Simulation summary

At the DD-PBE0 on HSE06 geometries level, calcium incorporated on the hafnium sublattice neighboring a vacant oxygen site (CaHf–VO) in m-HfO₂ (charge -1, spin 1/2, on the O site with 3 Hf at a mean 2.08 Å, about C1 symmetry, nucleus: Hf with 6 O at 2.04 to 2.23 Å, 3.44 Å from the atom with the most spin) (remark: hardly checked against measurements for such a metal; the orbital term is left out, and may be large; the isotropic part lacks core polarization) shows a ¹⁷⁷Hf isotropic hyperfine parameter a_iso of 106 MHz and an axial part (A∥ − A_iso)/2 of the ¹⁷⁷Hf hyperfine tensor of 11.1 MHz.